Relaxed structures from a DFT study of B on Ga's site next to S on N's site in GaN (P63mc)

They can include metastable forms, forms that only their symmetry keeps from distorting, and reference structures, such as a clean host or a free molecule. Many lattices were held, and may come from another functional. Learned potentials proposed many of the starting structures, and made any amorphous part.

A supercell with the defect (1 B, 35 Ga, 35 N and 1 S atoms, charge +1), relaxed in r2SCAN:
72
Lattice="-7.9599 2.7574 5.1846 7.9599 -2.7574 5.1846 4.7759 8.2721 5.1846" pbc="T T T"
N -0.04 1.837 1.992
Ga 1.585 0.872 2.491
Ga -1.64 0.905 2.617
N 6.313 -1.837 4.545
N 1.575 0.908 4.471
N -3.143 3.677 4.537
N 0.03 3.688 4.546
N 3.212 3.712 4.546
N -1.676 0.918 4.56
N 4.777 0.901 4.556
Ga -0.045 1.839 5.118
Ga 3.185 1.853 5.117
Ga 4.709 -0.937 5.195
Ga -3.281 1.846 5.202
Ga 6.352 1.848 5.192
Ga -1.551 4.593 5.191
Ga 1.616 4.605 5.201
Ga 4.817 4.588 5.205
Ga 3.267 7.36 5.204
N 6.367 7.263 6.882
N -3.197 1.833 7.139
N -0.029 1.848 7.08
N 6.368 1.827 7.143
N 3.194 1.852 7.08
N -1.589 4.59 7.14
N 4.786 4.57 7.148
N 7.976 4.561 7.149
N 3.189 7.353 7.142
N 4.723 -0.935 7.167
N -4.754 4.603 7.174
N 1.596 4.599 7.154
N 0.004 7.372 7.159
Ga 1.585 0.919 7.506
Ga 4.781 6.419 7.725
Ga 7.949 6.409 7.724
Ga -1.602 0.917 7.767
Ga 4.77 0.918 7.764
Ga 7.97 0.934 7.791
Ga -3.164 3.66 7.798
Ga 0.005 3.676 7.768
Ga 3.189 3.676 7.773
Ga 6.379 3.662 7.798
Ga 9.576 3.67 7.795
Ga -1.584 6.429 7.775
Ga 1.595 6.442 7.786
Ga -4.764 6.46 7.789
Ga -0.066 9.201 7.835
N -0.006 3.695 9.727
N 3.208 3.713 9.734
N 9.618 3.686 9.749
N -1.587 6.416 9.725
N 7.934 6.42 9.676
N 1.584 6.456 9.742
N 4.768 6.451 9.678
S 1.59 0.727 9.77
N 6.391 3.679 9.751
N -2.943 9.244 9.851
N -0.246 9.238 9.851
Ga 6.358 7.335 10.304
Ga -0.201 1.938 10.449
Ga 3.379 1.948 10.448
Ga 1.593 4.608 10.376
Ga 4.81 4.639 10.375
Ga 7.994 4.6 10.378
Ga -0.024 7.337 10.39
Ga 3.186 7.35 10.386
B -1.594 9.794 10.48
N 6.365 7.335 12.243
N 1.6 4.592 12.323
N 4.79 4.62 12.339
N 3.223 7.338 12.358
Ga 4.833 6.45 13.019

A supercell with the defect (1 B, 35 Ga, 35 N and 1 S atoms, charge +1), relaxed in HSE06:
72
Lattice="-7.9599 2.7574 5.1846 7.9599 -2.7574 5.1846 4.7759 8.2721 5.1846" pbc="T T T"
N -0.041 1.838 1.991
Ga 1.585 0.876 2.491
Ga -1.641 0.905 2.617
N 6.314 -1.836 4.546
N 1.576 0.908 4.473
N -3.143 3.678 4.54
N 0.03 3.688 4.547
N 3.212 3.712 4.547
N -1.675 0.919 4.56
N 4.777 0.902 4.556
Ga -0.044 1.84 5.117
Ga 3.187 1.853 5.117
Ga 4.709 -0.936 5.193
Ga -3.278 1.848 5.204
Ga 6.353 1.848 5.192
Ga -1.55 4.593 5.191
Ga 1.616 4.605 5.2
Ga 4.818 4.589 5.205
Ga 3.265 7.362 5.205
N 6.367 7.264 6.883
N -3.196 1.834 7.14
N -0.027 1.848 7.082
N 6.368 1.827 7.144
N 3.192 1.851 7.082
N -1.589 4.59 7.141
N 4.785 4.569 7.148
N 3.188 7.353 7.142
N 4.723 -0.934 7.168
N -4.753 4.604 7.174
N 1.596 4.598 7.154
N 7.976 4.561 7.15
N 0.003 7.371 7.159
Ga 1.585 0.918 7.5
Ga 4.78 6.418 7.722
Ga 7.949 6.408 7.721
Ga -1.601 0.917 7.767
Ga 4.77 0.918 7.764
Ga 7.969 0.934 7.791
Ga -3.163 3.66 7.797
Ga 0.005 3.675 7.767
Ga 3.188 3.676 7.772
Ga 6.379 3.663 7.797
Ga 9.576 3.671 7.793
Ga -1.584 6.429 7.775
Ga 1.594 6.442 7.785
Ga -4.764 6.461 7.79
Ga -0.066 9.201 7.831
N -0.006 3.692 9.728
N 3.207 3.709 9.735
N 9.618 3.686 9.75
N -1.587 6.415 9.727
N 4.768 6.45 9.678
N 7.934 6.421 9.676
N 1.582 6.455 9.743
S 1.59 0.716 9.773
N 6.391 3.679 9.751
N -2.943 9.244 9.852
N -0.245 9.238 9.852
Ga 6.358 7.334 10.302
Ga 3.38 1.948 10.45
Ga 1.592 4.607 10.376
Ga 4.809 4.638 10.373
Ga 7.993 4.6 10.376
Ga -0.025 7.337 10.39
Ga 3.185 7.35 10.383
Ga -0.203 1.938 10.451
B -1.594 9.797 10.479
N 6.364 7.336 12.242
N 1.6 4.592 12.325
N 4.791 4.62 12.339
N 3.222 7.34 12.358
Ga 4.833 6.451 13.016

A supercell with the defect (1 B, 35 Ga, 35 N and 1 S atoms, charge +1), relaxed in PBEsol:
72
Lattice="-7.9599 2.7574 5.1846 7.9599 -2.7574 5.1846 4.7759 8.2721 5.1846" pbc="T T T"
N -0.041 1.837 1.992
Ga 1.585 0.873 2.492
Ga -1.64 0.905 2.617
N 6.312 -1.838 4.544
N 1.575 0.909 4.471
N -3.142 3.677 4.537
N 0.03 3.688 4.546
N 3.212 3.712 4.547
N -1.676 0.918 4.56
N 4.777 0.901 4.556
Ga -0.045 1.838 5.118
Ga 3.185 1.853 5.118
Ga 4.708 -0.937 5.195
Ga -3.28 1.846 5.202
Ga 6.353 1.848 5.192
Ga -1.55 4.593 5.192
Ga 1.616 4.605 5.201
Ga 4.817 4.59 5.205
Ga 3.266 7.359 5.204
N 6.367 7.266 6.881
N -3.196 1.833 7.139
N -0.028 1.847 7.082
N 6.368 1.827 7.143
N 3.193 1.851 7.082
N -1.589 4.59 7.141
N 4.786 4.57 7.147
N 7.976 4.562 7.149
N 3.188 7.353 7.141
N 4.723 -0.935 7.167
N -4.753 4.604 7.175
N 1.596 4.599 7.154
N 0.004 7.372 7.159
Ga 1.585 0.918 7.506
Ga 4.782 6.42 7.724
Ga 7.948 6.41 7.723
Ga -1.602 0.917 7.767
Ga 4.77 0.917 7.764
Ga 7.969 0.934 7.792
Ga -3.163 3.66 7.798
Ga 0.006 3.675 7.767
Ga 3.189 3.676 7.773
Ga 6.379 3.663 7.798
Ga 9.576 3.671 7.794
Ga -1.584 6.429 7.775
Ga 1.595 6.442 7.786
Ga -4.764 6.461 7.79
Ga -0.065 9.201 7.835
N -0.005 3.692 9.726
N 3.206 3.71 9.734
N 9.617 3.686 9.749
N -1.586 6.416 9.725
N 4.768 6.45 9.677
N 7.933 6.421 9.675
N 1.583 6.455 9.742
S 1.59 0.711 9.776
N 6.391 3.679 9.751
N -2.944 9.246 9.85
N -0.245 9.241 9.849
Ga 6.357 7.334 10.304
Ga 3.38 1.947 10.45
Ga 1.592 4.607 10.377
Ga 4.809 4.638 10.374
Ga 7.993 4.6 10.377
Ga -0.024 7.339 10.39
Ga 3.186 7.349 10.385
Ga -0.203 1.936 10.451
B -1.595 9.807 10.475
N 6.364 7.334 12.243
N 1.6 4.592 12.324
N 4.79 4.62 12.339
N 3.222 7.338 12.357
Ga 4.832 6.451 13.019

A supercell with the defect (1 B, 35 Ga, 35 N and 1 S atoms, charge +1), relaxed in RPBE:
72
Lattice="-7.9599 2.7574 5.1846 7.9599 -2.7574 5.1846 4.7759 8.2721 5.1846" pbc="T T T"
N -0.04 1.835 1.994
Ga 1.585 0.868 2.488
Ga -1.641 0.904 2.618
N 6.312 -1.839 4.543
N 1.574 0.908 4.469
N -3.143 3.676 4.535
N 0.032 3.687 4.547
N 3.213 3.714 4.547
N -1.679 0.918 4.562
N 4.777 0.9 4.558
Ga -0.046 1.836 5.117
Ga 3.183 1.853 5.116
Ga 4.707 -0.939 5.196
Ga -3.285 1.846 5.201
Ga 6.354 1.847 5.192
Ga -1.551 4.591 5.191
Ga 1.616 4.605 5.202
Ga 4.818 4.592 5.204
Ga 3.271 7.359 5.202
N 6.367 7.268 6.875
N -3.197 1.833 7.138
N -0.029 1.847 7.082
N 6.369 1.826 7.143
N 3.193 1.853 7.083
N -1.59 4.59 7.141
N 4.787 4.57 7.148
N 7.976 4.561 7.149
N 3.189 7.353 7.14
N 4.722 -0.936 7.168
N -4.755 4.603 7.176
N 1.596 4.599 7.154
N 0.005 7.373 7.159
Ga 1.585 0.919 7.508
Ga 4.784 6.421 7.722
Ga 7.946 6.411 7.722
Ga -1.602 0.917 7.767
Ga 4.77 0.917 7.763
Ga 7.971 0.933 7.792
Ga -3.163 3.659 7.799
Ga 0.006 3.675 7.767
Ga 3.189 3.677 7.773
Ga 6.38 3.662 7.799
Ga 9.576 3.67 7.795
Ga -1.584 6.429 7.773
Ga 1.596 6.443 7.786
Ga -4.764 6.461 7.789
Ga -0.065 9.202 7.839
N -0.002 3.691 9.725
N 3.205 3.711 9.733
N 9.62 3.686 9.75
N -1.585 6.416 9.723
N 7.932 6.42 9.673
N 1.583 6.457 9.742
N 4.767 6.451 9.675
S 1.59 0.707 9.777
N 6.392 3.679 9.753
N -0.25 9.245 9.851
N -2.939 9.25 9.852
Ga 6.358 7.335 10.304
Ga -0.201 1.935 10.45
Ga 3.377 1.947 10.449
Ga 1.592 4.608 10.377
Ga 4.81 4.639 10.375
Ga 7.995 4.6 10.378
Ga -0.024 7.341 10.389
Ga 3.187 7.349 10.387
B -1.594 9.811 10.474
N 6.365 7.334 12.243
N 1.599 4.591 12.323
N 4.79 4.621 12.339
N 3.224 7.337 12.359
Ga 4.833 6.451 13.024
